First-principles data

Ti$_3$NiS$_6$ [P-31c] was studied in GFN1-xTB (tight binding), where its density of states N(E) averaged over approximately E$_F$ ± 0.4 eV equals 1.987 states/eV per atom.

ordered W$_{0.5}$Mo$_{4.5}$Ge$_2$Si [P1] was studied in HSE, where its density of states N(E) averaged over approximately E$_F$ ± 0.4 eV equals 0.475 states/eV per atom.

Within r²SCAN, Ge substituting for Al in Fe3Ni4Al [C2/m] (1 in 4) is found to have a density of states N(E) averaged over approximately E$_F$ ± 0.4 eV of 0.604 states/eV per atom, a spin polarization ratio near the Fermi energy of -48.28 %, a M$_{tot}$ per cell of 44.19 Bohr magnetons and a maximum site-projected spin moment of 3.036 Bohr magnetons.

Within AM05, CuAg$_3$Hf$_2$P$_4$ [Cm] is found to have a density of states N(E) averaged over approximately E$_F$ ± 0.4 eV of 0.159 states/eV per atom.

The Nb$_{Hf}$ defect (site 4 of 4) in Hf$_4$TiV$_2$N$_7$ [R3m] (x_Nb = 8.33%) was studied in SCAN+rVV10 (remark: doubtful: the cells may differ in a second way, such as a distortion that only some of them made, so their differences needn't come from the stated change), where its density of states N(E) averaged over approximately E$_F$ ± 0.4 eV equals 0.385 states/eV per atom, its spin polarization ratio near the Fermi energy equals 20.67 %, its M$_{tot}$ per cell equals 7.754 Bohr magnetons and its maximum site-projected spin moment equals 1.829 Bohr magnetons.

Zr substituting for Ta in TiTa2Mo [Immm] (1 in 18) was studied in HSE, where its density of states N(E) averaged over approximately E$_F$ ± 0.4 eV equals 0.901 states/eV per atom.

Within HISS, the neutral V$_{Ba}$ defect in Ba$_2$Au$_4$Ga$_3$Sn [P-4m2] (30-atom supercell) is found to have a density of states N(E) averaged over approximately E$_F$ ± 0.4 eV of 0.358 states/eV per atom.

Within MS-PBEl, AgIn$_6$Au$_5$Sn$_3$ [P1] is found to have a density of states N(E) averaged over approximately E$_F$ ± 0.4 eV of 0.342 states/eV per atom.